[r2SCAN] TiCo2Sn intermetallic (#123), +0.5% biaxial strain in the (001) plane: lowest Γ-point phonon frequency excluding acoustic modes (imaginary reported as negative) = 133.3 1/cm